First-principles data

monoclinic C3 Th1 (C2/m, monoclinic) / r²SCAN / E_form -0.06 eV atom⁻¹
zincblende GaP / r²SCAN / rigidity modulus 58 GPa / Young's modulus E 142 GPa; vs experiment: shear modulus = 56.5 GPa, Young's modulus = 142 GPa
orthorhombic ordered Cs₀.₅Rb₀.₅PbF₃ (Amm2, orthorhombic) / HSE / calculated VBM–CBM gap 4.62 eV
Rb3Ba4O (P4/mmm) / r2SCAN+rVV10 / average volume per atom 61.2 A^3/atom
tetragonal Cl2 F2 Te1 (P4̄2₁m, tetragonal) / r2SCAN+D4 / E_form -1.48 eV atom⁻¹
Mo3C2 (Pmn21) / r²SCAN / average volume per atom 11.7 A^3/atom
rhombohedral ordered Mg₀.₅Hg₀.₅CO₃ (R3̄, rhombohedral) / r²SCAN / calculated VBM–CBM gap 2.66 eV
tetragonal As2 Mo1 Ru2 Ti1 (P4̄m2, tetragonal) / r²SCAN / average volume per atom 16.7 A^3/atom
rhombohedral Ca2 I6 Si1 (R3̄, rhombohedral) / r2SCAN+rVV10 / average volume per atom 38.2 A^3/atom
orthorhombic Ag1 K2 P1 (Cmcm, orthorhombic) / r2SCAN+rVV10 / magnetic moment per atom 0.00 Bohr magnetons per atom
monoclinic Ir2 Y5 (C2/c, monoclinic) / r2SCAN, from the Fermi surface / mean plasma frequency 1.76 eV
rhombohedral Cu3 Sr1 Te3 (R3m, rhombohedral) / r²SCAN / calculated density 6.19 g/cm^3 / formation energy ΔE_cp relative to the most competing phases 83 meV/atom / crystal binding energy relative to isolated atoms 3.46 eV atom⁻¹ / total DOS at the Fermi energy 0.42 per eV per atom